compound  symmetry  system  method  remark  result
Sb1 V1 Zr1 (0 0 1) surface  I4/mmm  14.3 Å thick layer  r2SCAN  -  mean density of states in a window of roughly ±0.2 eV centred on E_F 0.720 states/eV per atom
LaOsGe3  I4mm  -  r2SCAN  -  mean density of states in a window of roughly ±0.2 eV centred on E_F 0.372 states/eV per atom
Fe2CoNi3  P-3m1  (11-20) surface, 3.7 Å film  HSEsol  doubtful: the cells may be in different spin or electronic states, so their differences needn't come from the stated change  mean density of states in a window of roughly ±0.2 eV centred on E_F 0.213 states/eV per atom; spin polarization near the Fermi level -15.68 %; largest atomic spin magnetic moment 3.326 Bohr magnetons
Mn1 Ni1 Sn1 (11-20) surface  P63/mmc  4.3 Å thick layer  r2SCAN  -  mean density of states in a window of roughly ±0.2 eV centred on E_F 0.672 states/eV per atom; spin polarization near the Fermi level -27.94 %; largest atomic spin magnetic moment 4.091 Bohr magnetons
LaAuGaAl2  -  (100) film, about 9 Å thick ({100} on the underlying tetragonal axes), with In for the outermost Al  r2SCAN  -  mean density of states in a window of roughly ±0.2 eV centred on E_F 0.526 states/eV per atom
Mn (10-11) surface  R-3m  10.6 Å thick layer  PBEsol  doubtful  mean density of states in a window of roughly ±0.2 eV centred on E_F 1.323 states/eV per atom; spin polarization near the Fermi level -3.52 %; largest atomic spin magnetic moment 1.911 Bohr magnetons
Au3 In1 Sn1 (1 0 0) surface  Pmmn  3.7 Å thick layer  MS1  doubtful  mean density of states in a window of roughly ±0.2 eV centred on E_F 0.295 states/eV per atom
Se3 Si1 Y4  I4/mmm  -  r2SCAN  -  mean density of states in a window of roughly ±0.2 eV centred on E_F 0.338 states/eV per atom
Al1 Mn2 Si1 (1 0 0) surface  I4/mmm  7.5 Å thick layer  SOGGA  -  mean density of states in a window of roughly ±0.2 eV centred on E_F 0.677 states/eV per atom; spin polarization near the Fermi level -7.10 %; largest atomic spin magnetic moment 3.126 Bohr magnetons
La6Co2N  C2/m  -  PBEsol  -  mean density of states in a window of roughly ±0.2 eV centred on E_F 1.057 states/eV per atom
Al5 Ir1 Rh4 (1 1 0) surface  P4/mmm  8.4 Å thick layer  PBEsol  -  mean density of states in a window of roughly ±0.2 eV centred on E_F 0.408 states/eV per atom
S1 Ti3 (1 1 0) surface  Cmcm  9.4 Å thick layer  LDA  -  mean density of states in a window of roughly ±0.2 eV centred on E_F 0.903 states/eV per atom
Ni2Si  P4/nmm  (100) surface, 15.3 Å film  MS1  -  mean density of states in a window of roughly ±0.2 eV centred on E_F 0.278 states/eV per atom
Ni3B  I-4  (110) surface, 11.8 Å film  LDA  -  mean density of states in a window of roughly ±0.2 eV centred on E_F 0.798 states/eV per atom
Hf1 Si1 Ta1 (1 0 0) surface  P4/nmm  11.3 Å thick layer  WC  -  mean density of states in a window of roughly ±0.2 eV centred on E_F 0.724 states/eV per atom
Nb5 Sn1  Cmmm  -  EV93  -  mean density of states in a window of roughly ±0.2 eV centred on E_F 0.874 states/eV per atom